DFT results

Compound & Case & Method & Remark & Bond length N-C [Å] & Bond length N-Zr [Å] & Bond length N-Al (to the surface) [Å] & Height above the adsorbate-free surface's top heavy atom [Å] \\
\hline
am-Al$_{2}$O$_{3}$ with a surface OH concentration of 7.2 per nm² & N atom (bonded to 2 C and Zr, and to Al of the surface) of intact adsorbed Zr(NEtMe)4, 0.45 nm⁻² coverage & r2SCAN+rVV10 & one small patch, and a learned potential made the glass; the surface is metastable, as it has a lower form; at best metastable, as a reacted form is lower; a bond of the surface opens & 1.48 & 2.34 & 1.96 & 0.2 \\